## monoclinic Ga₂O₃, As on the O site, O site type: 3 × Ga at mean 1.87 Å, spin polarization 0 μB at q = +1 and 1 μB at q = 0, metastable minimum used for q = 0
HISS results
remark: one charge is never the lowest (negative U); such values missed their lab check
vertical photoionization energy (electron release from charge 0): 2.99 eV

## monoclinic HfO₂ [P2₁/c], Zr-vacancy pair (Zr_Hf–V_O), O site, CN = 4 (Hf), d_avg = 2.20 Å, M = 0 μB (q = 0), 1 μB (q = -1)
r2SCAN meta-GGA results
remark: such energies were too low in their lab check
vertical photoionization energy (electron release from charge -1): 1.02 eV